Relaxed structures from a DFT study of these cases:
- a Ga vacancy with added 3 H near the interface of amorphous Al2O3 on amorphous InGaZnO4
- a Ga vacancy near the interface of amorphous Al2O3 on amorphous InGaZnO4

They can include metastable forms and reference structures, such as a clean host or a free molecule. Learned potentials proposed many of the starting structures, and made any amorphous part.

A periodic cell (Al52Ga19H3In20O158Zn20, charge +2), relaxed in r2SCAN:
272
Lattice="11 0 0 0 11 0 0 0 25.6374" pbc="T T T"
O 7.583 9.48 0.225
Ga 8.3 3.747 0.286
O 0.286 9.914 0.251
In 2.585 3.947 0.492
Zn 6.944 0.241 0.707
Zn 3.556 0.529 0.683
O 5.716 7.181 0.675
Ga 5.696 5.293 1.087
O 8.975 5.317 1.088
In 3.585 7.511 1.093
O 1.397 7.715 1.143
In 9.413 9.09 1.062
O 5.855 3.227 1.182
In 10.955 6.146 1.163
O 3.843 5.381 1.332
O 3.08 2.196 1.645
O 9.089 2.707 1.629
Zn 0.001 2.892 1.638
O 3.336 9.809 1.613
O 0.395 0.971 1.745
Zn 1.458 9.627 1.865
O 0.918 4.481 2.183
O 5.815 0.29 2.373
O 9.606 7.537 2.549
O 8.769 10.614 2.468
Ga 5.778 2.122 2.584
O 6.384 5.552 2.893
Zn 8.427 5.808 2.936
Ga 10.349 0.307 3.087
O 4.278 7.693 3.116
Ga 2.817 2.024 3.438
Zn 8.82 2.879 3.524
O 0.362 9.723 3.507
In 4.251 9.88 3.513
O 1.01 6.733 3.73
O 7.127 2.105 3.857
O 4.569 2.699 3.896
Zn 4.951 4.702 3.973
Ga 1.31 4.888 3.969
Ga 10.676 7.983 4.002
In 7.346 10.916 4.144
O 2.879 0.364 4.174
O 9.304 4.564 4.261
Zn 2.833 7.136 4.281
In 6.006 7.324 4.328
O 1.612 3.016 4.366
O 10.073 1.472 4.489
O 5.997 9.386 4.49
O 3.173 5.206 4.565
Zn 1.57 10.184 5.036
O 7.88 6.914 5.088
O 2.928 8.834 5.16
Ga 5.669 2.408 5.511
O 8.711 10.052 5.516
Zn 0.068 2.964 5.64
O 6.118 4.236 5.583
O 10.591 8.126 5.809
O 0.796 4.909 5.888
O 6.529 0.874 5.955
In 8.253 4.999 5.98
O 5.02 6.835 6.172
In 2.738 4.036 6.352
In 9.719 0.558 6.48
O 4.079 2.313 6.572
Zn 0.243 6.529 6.733
In 8.6 8.252 6.678
O 0.777 10.752 6.725
O 9.645 2.655 7.013
In 3.822 8.28 6.986
Zn 2.664 0.93 7.063
O 1.42 2.526 7.156
O 4.096 10.378 7.321
Zn 5.597 5.378 7.371
O 9.375 6.283 7.424
O 1.693 7.673 7.622
In 6.295 10.803 7.689
O 7.376 4.458 7.824
O 6.975 8.807 7.94
Ga 0.748 9.288 7.883
O 3.931 4.509 7.999
O 8.375 0.42 8.133
In 8.029 2.548 8.521
Ga 4.331 2.723 8.527
O 6.009 1.898 8.628
O 10.041 9.028 8.601
In 0.173 3.037 8.764
Zn 8.503 5.506 9.046
O 3.229 1.199 9.079
O 5.823 6.143 9.239
O 4.049 8.343 9.156
Ga 3.772 10.282 9.205
O 1.852 9.791 9.344
O 10.844 1.138 9.567
Zn 2.193 7.566 9.576
O 9.388 3.797 9.665
In 6.164 8.159 9.813
O 5.568 10.434 9.856
O 1.612 3.871 10.012
In 9.28 10.888 9.963
Zn 1.555 0.553 10.106
Ga 9.929 7.887 10.121
O 0.444 6.91 10.345
O 8.292 7.015 10.258
O 4.481 3.417 10.366
Ga 4.735 5.279 10.412
Zn 6.018 1.341 10.532
O 7.994 1.477 10.583
O 3.078 6.249 10.797
Ga 2.84 3.026 11.192
H 3.581 8.898 11.348
O 9.746 9.357 11.284
In 1.022 5.253 11.538
O 2.151 1.419 11.681
In 9.176 2.736 11.738
H 3.262 6.645 11.682
O 3.3 9.724 11.769
O 5.606 5.724 11.994
Zn 7.588 6.232 11.998
O 5.908 8.496 11.975
O 5.21 1.233 12.246
O 10.942 3.581 12.293
Zn 5.221 10.32 12.303
O 8.248 4.508 12.425
O 2.84 4.27 12.559
O 10.133 1.002 12.775
H 4.351 7.685 12.815
Ga 0.952 1.242 13.044
Ga 9.833 8.945 13.086
O 8.369 7.72 13.22
O 3.506 7.452 13.256
O 0.627 8.276 13.343
Ga 2.326 9.162 13.302
Zn 4.449 4.894 13.352
O 0.466 5.62 13.551
Ga 5.974 2.004 13.678
O 7.826 2.158 13.747
Ga 6.738 8.43 13.711
O 1.578 10.759 13.928
O 5.936 3.827 13.989
Al 0.087 3.986 14.1
Al 7.817 4.036 14.07
O 6.355 10.2 14.057
O 1.05 2.509 14.32
Al 0.65 6.976 14.571
O 9.556 9.908 14.602
In 9.348 1.033 14.798
O 9.465 3.76 14.866
O 7.527 5.575 15.018
O 3.176 9.209 15.028
O 4.208 5.701 15.247
O 5.79 7.617 15.197
Al 3.758 7.514 15.269
O 5.38 1.45 15.374
O 2.077 6.761 15.514
O 10.28 7.233 15.615
Al 2.035 10.431 15.665
Al 6.247 10.923 15.662
O 3.137 3.413 15.807
Al 5.891 5.702 15.802
O 0.728 4.291 15.993
Al 2.512 5.062 16.013
Al 8.708 6.487 16.029
Al 1.475 2.532 16.069
Al 9.898 8.969 16.084
O 7.884 0.303 16.233
O 2.317 1.01 16.298
Al 4.648 2.759 16.403
O 8.254 8.231 16.362
O 0.542 9.659 16.36
O 10.592 1.876 16.465
Al 9.831 3.553 16.676
O 5.796 4.107 16.737
O 5.579 9.742 16.776
Al 6.581 8.224 16.92
O 8.111 2.807 17.248
O 8.97 5.146 17.188
O 3.981 7.66 17.248
O 6.682 6.393 17.355
Al 7.315 4.33 17.618
O 2.787 10.153 17.647
Al 7.937 1.149 17.786
O 2.525 5.251 17.788
Al 4.248 9.299 17.84
O 4.346 1.953 17.925
O 1.591 2.601 18.037
Al 2.688 1.066 18.134
Al 1.041 9.59 18.072
Al 2.785 6.885 18.331
O 10.369 3.522 18.482
O 1.413 7.945 18.543
O 10.226 9.102 18.529
O 6.52 0.53 18.644
Al 10.938 1.79 18.628
Al 1.207 4.313 18.63
O 6.785 8.504 18.705
O 0.936 0.214 18.812
O 9.373 0.815 18.751
O 0.158 5.748 18.913
Al 7.236 6.789 19.143
Al 9.486 5.044 19.216
O 7.504 4.75 19.326
O 8.983 6.839 19.327
Al 10.73 7.448 19.252
Al 5.159 1.521 19.468
O 4.585 9.34 19.626
Al 9.509 10.298 19.647
Al 6.417 9.968 19.792
O 3.38 0.893 19.871
O 3.502 6.734 19.935
O 1.924 4.244 20.329
O 5.985 6.394 20.349
O 0.488 1.921 20.432
O 6.019 2.809 20.455
O 8.028 10.178 20.514
Al 1.013 0.203 20.71
Al 6.182 4.628 20.791
Al 4.879 7.767 20.75
O 2.112 9.764 20.844
O 5.599 0.355 20.877
O 9.791 4.703 20.946
Al 3.801 10.489 20.943
O 0.148 7.478 20.99
Al 2.988 5.476 21.052
O 10.492 10.348 21.066
Al 1.335 3.002 21.471
O 6.229 8.786 21.459
O 4.407 4.579 21.643
Al 6.617 1.661 21.823
Al 0.073 5.768 21.825
Al 1.708 8.197 21.784
O 3.64 8.225 22.016
O 1.841 6.291 22.129
Al 7.618 9.621 22.143
O 8.284 2.336 22.248
O 7.209 4.856 22.305
Al 8.881 4.178 22.391
O 1.024 0.474 22.525
O 2.722 2.454 22.494
O 0.478 3.989 22.633
O 3.896 10.932 22.76
Al 4.167 3.371 22.922
Al 10.634 10.245 22.866
O 7.014 0.107 23.02
O 9.089 9.076 22.987
O 5.632 2.397 23.135
O 9.808 5.95 23.088
Al 2.493 0.853 23.308
O 0.793 8.86 23.276
O 5.043 6.434 23.623
Al 6.599 5.756 23.716
Al 4.165 7.906 23.651
Al 9.293 7.466 23.772
Al 5.373 10.828 23.756
Al 8.711 1.702 23.869
O 10.019 0.527 24.181
O 9.332 3.54 24.195
O 7.597 7.162 24.205
Al 0.119 3.932 24.328
O 5.377 9.12 24.26
O 4.074 3.475 24.69
O 2.842 8.042 24.777
O 2.16 0.529 24.967
Al 5.725 2.642 25.03
Al 1.06 8.399 25.022
O 6.705 4.603 25.102
O 5.214 0.808 25.245
O 7.525 1.956 25.193
O 1.008 5.15 25.215
O 10.279 7.666 25.239
Al 6.571 8.216 25.214
O 0.595 2.575 25.348
Al 0.455 0.742 25.505

A periodic cell (Al52Ga19H3In20O158Zn20, charge +2), relaxed in r2SCAN:
272
Lattice="11 0 0 0 11 0 0 0 25.6374" pbc="T T T"
O 7.58 9.47 0.235
Ga 8.297 3.74 0.29
O 0.285 9.907 0.255
In 2.58 3.938 0.495
Zn 6.929 0.231 0.696
Zn 3.547 0.524 0.671
O 5.707 7.173 0.685
Ga 5.691 5.28 1.1
O 8.961 5.315 1.095
In 3.567 7.492 1.105
O 1.385 7.704 1.148
In 9.413 9.077 1.078
O 5.857 3.213 1.196
In 10.948 6.133 1.162
O 3.839 5.366 1.342
O 3.076 2.19 1.639
O 9.092 2.711 1.638
O 3.347 9.791 1.592
O 0.391 0.961 1.749
Zn 0.01 2.884 1.651
Zn 1.468 9.62 1.866
O 0.914 4.484 2.203
O 5.829 0.286 2.371
O 8.789 10.591 2.489
Ga 5.806 2.114 2.609
O 9.639 7.517 2.564
O 6.376 5.532 2.906
Zn 8.431 5.8 2.955
Ga 10.369 0.283 3.107
O 4.258 7.67 3.133
Ga 2.828 2.013 3.435
Zn 8.843 2.851 3.542
O 0.397 9.709 3.526
In 4.276 9.862 3.487
O 1.056 6.721 3.79
O 7.147 2.081 3.892
O 4.578 2.673 3.917
Zn 4.951 4.676 3.994
Ga 1.326 4.867 3.999
Ga 10.714 7.97 4.017
O 2.902 0.339 4.126
In 7.357 10.9 4.167
O 9.314 4.55 4.258
In 5.999 7.298 4.339
O 1.615 2.993 4.362
Zn 2.869 7.121 4.376
O 10.09 1.45 4.507
O 6.022 9.353 4.451
O 3.185 5.174 4.626
Zn 1.62 10.201 5.048
O 7.875 6.88 5.092
O 2.976 8.846 5.204
O 8.732 10.038 5.518
Ga 5.646 2.377 5.551
O 6.108 4.208 5.602
Zn 0.118 2.901 5.665
O 10.594 8.098 5.825
O 0.811 4.867 5.93
O 6.444 0.805 5.967
In 8.285 4.97 5.986
O 4.989 6.823 6.177
In 2.751 4.029 6.441
In 9.734 0.528 6.508
O 4.078 2.315 6.654
In 8.597 8.235 6.674
O 0.796 10.733 6.728
Zn 0.244 6.499 6.757
O 9.662 2.633 7.025
In 3.838 8.295 7.053
Zn 2.686 0.862 7.237
O 1.452 2.487 7.199
Zn 5.625 5.369 7.344
O 9.366 6.256 7.434
O 4.055 10.348 7.543
O 1.7 7.636 7.63
In 6.226 10.769 7.745
O 7.382 4.41 7.808
Ga 0.749 9.246 7.848
O 6.962 8.77 7.921
O 8.339 0.402 8.12
O 3.977 4.507 8.119
In 8.017 2.518 8.531
Ga 4.331 2.657 8.609
O 10.024 9.027 8.554
O 6.004 1.844 8.686
In 0.148 3.022 8.771
Zn 8.464 5.489 9.053
O 3.242 1.149 9.203
O 5.899 6.102 9.227
O 4.075 8.234 9.185
O 1.781 9.707 9.374
O 10.845 1.093 9.496
Zn 2.176 7.609 9.63
Ga 3.755 10.113 9.594
O 9.36 3.785 9.679
In 6.213 8.113 9.821
O 5.666 10.322 9.941
In 9.262 10.891 9.944
O 1.581 3.883 9.989
Zn 1.529 0.49 10.109
Ga 9.975 7.936 10.088
Ga 4.604 5.237 10.188
O 0.43 6.904 10.339
O 8.363 7.028 10.263
O 4.449 3.385 10.418
Zn 6.042 1.255 10.58
O 8 1.471 10.58
O 3.01 6.199 10.75
Ga 2.784 3.019 11.184
O 9.765 9.39 11.267
In 0.984 5.246 11.532
H 3.262 6.626 11.603
O 3.376 9.79 11.589
O 2.052 1.44 11.654
In 9.131 2.734 11.764
O 5.403 5.633 11.902
H 5.528 6.606 11.994
O 5.959 8.261 12.032
Zn 8.218 6.342 12.101
O 5.203 1.18 12.256
O 10.902 3.572 12.3
Zn 5.142 10.216 12.319
O 8.192 4.533 12.414
O 2.714 4.242 12.574
H 4.297 7.806 12.724
O 10.083 0.954 12.764
Ga 0.891 1.262 13.027
Ga 9.946 9.13 13.1
Ga 2.408 9.242 13.098
O 3.487 7.498 13.184
O 8.513 7.832 13.285
O 0.669 8.341 13.282
Zn 4.334 4.821 13.377
O 0.325 5.675 13.516
Ga 5.945 2.013 13.653
O 7.808 2.183 13.698
Ga 6.802 8.409 13.733
O 1.568 10.77 13.843
O 5.89 3.824 13.996
O 6.358 10.175 14.012
Al 0.048 4.017 14.102
Al 7.754 4.053 14.059
O 0.97 2.503 14.324
Al 0.639 7.043 14.509
O 9.593 9.968 14.674
In 9.326 1.079 14.806
O 9.42 3.76 14.866
O 3.217 9.263 14.929
O 7.523 5.615 14.988
O 4.192 5.733 15.214
Al 3.737 7.553 15.194
O 5.801 7.622 15.186
O 5.356 1.442 15.347
O 2.068 6.779 15.437
O 10.31 7.266 15.626
Al 2.04 10.446 15.554
Al 6.228 10.919 15.616
O 3.124 3.434 15.77
Al 5.875 5.729 15.777
Al 1.463 2.547 16.05
O 0.717 4.316 15.951
Al 2.495 5.092 15.979
Al 8.734 6.509 15.994
O 7.845 0.349 16.206
Al 9.925 8.988 16.152
O 2.296 1.011 16.258
O 8.253 8.236 16.343
O 0.608 9.649 16.318
Al 4.645 2.777 16.363
O 10.571 1.899 16.486
Al 9.798 3.57 16.676
O 5.783 4.132 16.713
O 5.593 9.745 16.755
Al 6.586 8.226 16.907
O 8.959 5.174 17.172
O 3.955 7.688 17.212
O 8.087 2.84 17.259
O 6.659 6.397 17.355
Al 7.29 4.375 17.607
O 2.824 10.193 17.659
Al 7.91 1.172 17.77
O 2.504 5.277 17.755
Al 4.264 9.311 17.822
O 4.344 1.979 17.894
O 1.589 2.616 18.006
Al 1.091 9.616 18.022
Al 2.696 1.078 18.096
Al 2.782 6.905 18.309
O 10.205 9.117 18.419
O 10.367 3.546 18.471
O 1.412 7.973 18.535
O 6.505 0.543 18.635
Al 10.927 1.8 18.588
Al 1.201 4.327 18.612
O 9.355 0.825 18.724
O 6.777 8.515 18.693
O 0.923 0.22 18.785
O 0.155 5.768 18.901
Al 7.229 6.803 19.138
Al 9.48 5.066 19.204
Al 10.73 7.47 19.218
O 7.5 4.779 19.32
O 8.982 6.867 19.314
Al 5.151 1.546 19.446
O 4.586 9.353 19.619
Al 9.507 10.3 19.598
O 3.377 0.924 19.849
Al 6.413 9.985 19.779
O 3.498 6.742 19.914
O 1.919 4.25 20.31
O 0.482 1.927 20.403
O 6.013 2.83 20.444
O 5.981 6.412 20.353
O 8.032 10.178 20.489
Al 1.009 0.207 20.679
Al 4.871 7.784 20.741
Al 6.177 4.646 20.791
O 2.125 9.779 20.835
O 5.594 0.377 20.865
O 9.781 4.72 20.933
Al 3.804 10.524 20.919
Al 2.98 5.485 21.034
O 0.145 7.5 20.962
O 10.497 10.326 21.021
Al 1.324 3.006 21.452
O 6.219 8.807 21.453
O 4.397 4.594 21.645
Al 6.608 1.678 21.814
Al 0.059 5.784 21.806
Al 1.708 8.208 21.77
O 3.631 8.201 22.017
O 1.821 6.295 22.106
Al 7.618 9.632 22.123
O 8.28 2.344 22.241
O 7.205 4.863 22.306
Al 8.881 4.186 22.386
O 1.01 0.48 22.496
O 2.71 2.46 22.486
O 0.458 3.984 22.62
O 3.89 10.937 22.745
Al 10.63 10.244 22.838
Al 4.157 3.377 22.921
O 7.01 0.113 23.008
O 9.085 9.08 22.969
O 5.627 2.409 23.13
O 9.8 5.964 23.073
Al 2.479 0.851 23.29
O 0.789 8.865 23.266
O 5.038 6.428 23.649
Al 6.597 5.751 23.725
Al 4.154 7.899 23.656
Al 5.367 10.823 23.742
Al 9.283 7.473 23.768
Al 8.705 1.701 23.861
O 10.016 0.523 24.166
O 9.326 3.545 24.194
O 7.591 7.161 24.211
Al 0.117 3.919 24.322
O 5.369 9.118 24.26
O 4.067 3.471 24.691
O 2.83 8.028 24.779
O 2.149 0.524 24.951
Al 5.72 2.64 25.031
Al 1.05 8.396 25.02
O 6.696 4.594 25.108
O 5.21 0.804 25.234
O 7.524 1.953 25.192
O 1.001 5.136 25.215
O 10.272 7.664 25.235
Al 6.561 8.211 25.22
O 0.584 2.566 25.352
Al 0.446 0.732 25.503

A periodic cell (Al52Ga19H3In20O158Zn20, charge +3, net moment 1 μB), relaxed in r2SCAN:
272
Lattice="11 0 0 0 11 0 0 0 25.6374" pbc="T T T"
Ga 8.345 3.722 0.07
O 7.624 9.427 0.157
O 0.298 9.883 0.248
In 2.645 3.975 0.519
Zn 3.519 0.533 0.715
O 5.793 7.165 0.697
Zn 6.811 10.978 0.892
In 9.446 9.052 1.037
Ga 5.74 5.274 1.11
In 3.644 7.524 1.099
O 1.443 7.709 1.134
O 5.808 3.188 1.18
O 9.039 5.203 1.162
In 0.043 6.13 1.189
O 3.891 5.398 1.341
Zn 0.123 2.873 1.59
O 9.166 3.012 1.61
O 3.343 9.796 1.615
O 0.242 0.959 1.685
O 2.987 2.187 1.653
Zn 1.469 9.606 1.868
O 0.984 4.466 2.172
O 5.701 0.26 2.435
O 8.708 10.572 2.424
O 9.629 7.486 2.503
Ga 5.805 2.106 2.599
O 6.414 5.52 2.894
Zn 8.431 5.827 3.038
Ga 10.291 0.259 3.084
O 4.29 7.69 3.119
Ga 2.82 2.02 3.47
O 0.336 9.702 3.472
Zn 8.871 2.887 3.559
In 4.214 9.866 3.56
O 7.237 2.009 3.728
O 1.024 6.703 3.667
O 4.585 2.662 3.901
Zn 4.972 4.689 3.99
Ga 1.33 4.87 3.981
Ga 10.69 7.943 3.973
O 2.823 0.346 4.168
In 7.329 10.901 4.183
O 9.352 4.555 4.302
Zn 2.844 7.106 4.279
In 6.001 7.316 4.338
O 1.586 3.008 4.36
O 10.076 1.448 4.468
O 5.979 9.377 4.528
O 3.186 5.179 4.577
O 7.899 6.884 5.019
Zn 1.518 10.156 5.048
O 2.893 8.816 5.145
O 6.147 4.2 5.54
O 8.728 10.064 5.504
Ga 5.598 2.428 5.575
Zn 0.061 2.982 5.638
O 10.591 8.109 5.76
O 6.486 0.901 5.931
O 0.812 4.936 5.898
In 8.241 4.975 6.002
O 4.997 6.822 6.152
In 2.719 4.078 6.415
In 9.726 0.561 6.495
O 4.032 2.346 6.609
In 8.609 8.249 6.638
O 0.776 10.748 6.743
Zn 0.228 6.548 6.759
O 9.623 2.666 6.993
In 3.8 8.275 6.974
Zn 2.635 0.93 7.092
O 1.401 2.534 7.15
O 4.068 10.381 7.324
Zn 5.592 5.41 7.396
O 9.347 6.304 7.412
O 1.675 7.69 7.638
In 6.263 10.81 7.668
O 7.348 4.452 7.829
O 6.973 8.82 7.879
Ga 0.766 9.31 7.945
O 8.335 0.454 8.109
O 3.926 4.527 8.065
In 7.986 2.572 8.525
O 5.973 1.884 8.635
Ga 4.309 2.721 8.577
O 10.014 9.088 8.565
In 0.118 3.011 8.729
Zn 8.476 5.518 9.041
O 3.22 1.192 9.097
O 4.047 8.309 9.116
Ga 3.755 10.232 9.217
O 5.81 6.149 9.271
O 1.855 9.8 9.399
O 10.837 1.107 9.517
Zn 2.217 7.452 9.59
O 9.384 3.819 9.671
In 6.171 8.156 9.751
O 5.557 10.395 9.854
In 9.239 10.922 9.94
O 1.547 3.824 9.997
Zn 1.548 0.58 10.108
Ga 9.852 7.952 10.065
O 0.313 6.915 10.223
O 8.238 7.059 10.227
Ga 4.517 5.345 10.252
O 4.442 3.444 10.408
Zn 5.993 1.298 10.532
O 7.962 1.502 10.564
O 2.918 6.12 10.769
Ga 2.786 3.035 11.165
O 9.65 9.387 11.263
In 0.733 5.252 11.358
H 3.638 8.631 11.509
O 2.163 1.425 11.7
In 9.118 2.749 11.748
O 3.346 9.504 11.822
H 2.913 5.184 12.02
O 5.485 5.85 12.005
Zn 7.732 6.287 11.992
O 5.946 8.434 11.974
H 5.282 6.813 12.054
O 5.187 1.167 12.24
O 10.931 3.523 12.253
Zn 5.191 10.25 12.299
O 8.168 4.52 12.414
O 2.864 4.333 12.57
O 10.101 0.975 12.761
Ga 0.914 1.233 13.017
Ga 9.794 9.029 13.069
O 8.383 7.735 13.271
O 0.548 8.307 13.29
Ga 2.292 9.103 13.32
O 0.395 5.61 13.449
Zn 4.475 4.952 13.495
O 3.225 7.309 13.477
Ga 5.942 1.982 13.651
O 7.799 2.155 13.706
Ga 6.724 8.424 13.722
O 1.573 10.744 13.882
O 5.893 3.786 14.024
Al 0.066 3.968 14.036
Al 7.755 4.031 14.055
O 6.354 10.188 14.066
O 1.004 2.478 14.32
Al 0.613 6.97 14.452
O 9.537 9.953 14.616
In 9.332 1.082 14.784
O 9.44 3.737 14.839
O 7.493 5.576 15.025
O 3.202 9.259 15.054
O 5.78 7.625 15.226
Al 3.764 7.561 15.313
O 5.364 1.44 15.363
O 4.185 5.727 15.367
O 2.038 6.771 15.437
O 10.305 7.249 15.573
Al 2.021 10.465 15.603
Al 6.248 10.933 15.656
O 3.12 3.438 15.814
O 0.698 4.314 15.916
Al 5.881 5.732 15.859
Al 8.733 6.503 15.942
Al 2.454 5.072 16.012
Al 1.463 2.542 16.053
Al 9.912 8.98 16.061
O 7.875 0.362 16.235
O 2.306 1.016 16.294
O 8.27 8.224 16.343
O 0.553 9.684 16.327
Al 4.667 2.788 16.359
O 10.611 1.93 16.544
Al 9.877 3.636 16.648
O 5.815 4.121 16.768
O 5.61 9.755 16.806
Al 6.619 8.244 16.934
O 9.002 5.213 17.151
O 8.169 2.867 17.284
O 3.937 7.695 17.255
O 6.662 6.419 17.397
Al 7.355 4.385 17.6
O 2.788 10.168 17.706
Al 7.952 1.206 17.781
O 2.333 5.317 17.79
Al 4.256 9.329 17.841
O 4.36 1.964 17.877
O 1.617 2.622 18.041
Al 1.034 9.6 18.028
Al 2.705 1.082 18.108
Al 2.757 6.916 18.326
O 1.313 7.892 18.436
O 10.459 3.671 18.482
O 10.182 9.134 18.471
Al 10.952 1.825 18.561
O 6.548 0.572 18.667
O 6.852 8.527 18.723
O 0.92 0.214 18.799
O 9.375 0.883 18.774
Al 1.234 4.286 18.774
Al 7.263 6.8 19.145
O 7.515 4.776 19.327
Al 10.698 7.505 19.262
Al 5.165 1.563 19.416
Al 9.451 4.993 19.377
O 9.022 6.806 19.355
O 0.215 5.751 19.633
O 4.633 9.379 19.63
Al 9.525 10.344 19.614
Al 6.46 9.995 19.785
O 3.425 0.946 19.854
O 3.555 6.745 19.876
O 2.106 4.142 20.349
O 0.528 1.941 20.398
O 5.982 2.86 20.435
O 6.024 6.428 20.378
O 8.065 10.206 20.532
Al 1.057 0.225 20.673
Al 4.901 7.794 20.733
Al 6.154 4.669 20.795
O 5.633 0.391 20.902
O 0.18 8.063 20.904
O 2.216 9.843 20.871
Al 3.872 10.57 20.937
O 9.664 4.374 21.021
Al 3.001 5.524 21.028
O 10.551 10.32 21.025
Al 1.456 2.917 21.479
O 6.237 8.817 21.464
Al 0.084 5.507 21.63
O 4.406 4.636 21.698
Al 6.538 1.724 21.766
Al 1.784 8.296 21.808
O 1.696 6.412 21.857
O 3.664 8.14 22.027
Al 7.661 9.567 22.13
O 8.218 2.153 22.305
O 7.169 4.755 22.312
Al 8.741 3.899 22.401
O 1.026 0.52 22.501
O 2.815 2.382 22.504
O 0.651 3.998 22.593
O 9.993 6.196 22.776
Al 10.679 10.23 22.849
O 3.935 10.89 22.785
Al 4.191 3.38 22.949
O 9.142 9.085 22.952
O 7.084 0.005 23.149
O 5.628 2.349 23.153
Al 2.51 0.805 23.322
O 0.878 8.923 23.303
Al 6.658 5.72 23.716
O 5.118 6.422 23.672
Al 9.394 7.471 23.696
Al 4.201 7.86 23.664
Al 8.399 1.168 23.813
Al 5.38 10.77 23.81
O 9.965 0.406 24.146
O 9.361 3.858 24.106
O 7.693 7.113 24.161
Al 0.154 3.944 24.269
O 5.404 9.069 24.273
O 4.101 3.455 24.709
O 2.874 7.992 24.77
O 2.138 0.514 24.975
Al 1.097 8.378 25.027
Al 5.729 2.585 25.07
O 6.733 4.601 25.122
O 7.569 1.975 25.16
O 1.061 5.11 25.214
O 10.323 7.611 25.218
Al 6.624 8.132 25.17
O 5.246 0.753 25.294
O 0.478 2.527 25.259
Al 0.4 0.713 25.468
